Calculated properties

Compound	Space group	Case	Functional	Result
RhCo2	P-6m2, #187	uniaxial [0001] strain of +2%	MACE-MPA-0 (machine-learned potential)	energy relative to the unstrained cell 5.119 meV/atom; uniaxial stress, positive in tension 6.588 GPa
TiWO5	Cc, #9	+2.4% (100) biaxial strain, out-of-plane dimension fixed	DFT-PBE	energy relative to the unstrained cell 4.206 meV/atom; mean in-plane stress, positive in tension 1.469 GPa
TiNbN2	P4/mmm, #123	+1.6% equibiaxial strain in (110)	CHGNet 0.3.0 (machine-learned potential)	energy relative to the unstrained cell 4.246 meV/atom; mean in-plane stress, positive in tension 3.890 GPa
Ge2Sb2Te5	Cm	+1.2% biaxial strain in the (100) plane	DFT-r2SCAN	energy relative to the unstrained cell 2.327 meV/atom; mean in-plane stress, positive in tension 0.968 GPa
Sn3SiGe2	Imm2, #44	+2% (001) biaxial strain, out-of-plane dimension fixed	GFN1-xTB (tight binding)	energy relative to the unstrained cell 9.804 meV/atom; mean in-plane stress, positive in tension 2.599 GPa
Sc5InN6	P2/m	+1% uniaxial strain along [010]	MACE-MPA-0 (machine-learned potential)	energy relative to the unstrained cell 1.297 meV/atom; uniaxial stress, positive in tension 3.528 GPa
ordered Sn0.5Ge0.5O	P4/nmm, #129	+1.5% equibiaxial strain in (001)	DFT (LDA)	energy relative to the unstrained cell 4.704 meV/atom; mean in-plane stress, positive in tension 3.276 GPa
InGa2N3	Cm, #8	uniaxial [010] strain of -3%	DFT-PBEsol	energy relative to the unstrained cell 8.493 meV/atom; uniaxial stress, positive in tension -7.190 GPa
CsLiSnN2	P-4m2, #115	+1% (001) biaxial strain, out-of-plane dimension fixed	PET-OMat-S (machine-learned potential)	energy relative to the unstrained cell 1.625 meV/atom; mean in-plane stress, positive in tension 1.280 GPa
TiMo3Fe8	P3m1	-1.5% uniaxial strain along [0001], other dimensions held	PET-OMat-S (machine-learned potential)	energy relative to the unstrained cell 2.395 meV/atom; uniaxial stress, positive in tension -4.268 GPa
geikielite (MgTiO3)	R-3, #148	-2% equibiaxial strain in (0001)	DFT-PBE	energy relative to the unstrained cell 11.03 meV/atom; mean in-plane stress, positive in tension -8.271 GPa
ordered Hf0.5Ti0.5O2	P21/c, #14	uniaxial [100] strain of -1%	PET-MAD-S 1.6 (machine-learned potential)	energy relative to the unstrained cell 0.682 meV/atom; uniaxial stress, positive in tension -1.885 GPa
In5Al3N8	P3m1	+1.6% biaxial strain in the (0001) plane, other dimensions held	PET-OMat-S (machine-learned potential)	energy relative to the unstrained cell 7.070 meV/atom; mean in-plane stress, positive in tension 4.850 GPa
Ti9Nb	P-6m2, #187	uniaxial [0001] strain of -3%	PET-MAD-S 1.6 (machine-learned potential)	energy relative to the unstrained cell 7.746 meV/atom; uniaxial stress, positive in tension -4.779 GPa
La2YLuO6	P3m1	+0.5% uniaxial strain along [11-20]	DFT-PBE	energy relative to the unstrained cell 0.034 meV/atom; uniaxial stress, positive in tension 0.161 GPa
InN	F-43m, #216	+3% equibiaxial strain in (111)	DFT-PBE	energy relative to the unstrained cell 20.86 meV/atom; mean in-plane stress, positive in tension 6.979 GPa